Within HSE06, MgGeAs2 in I-42d is found to have a computed band gap of 1.5 eV.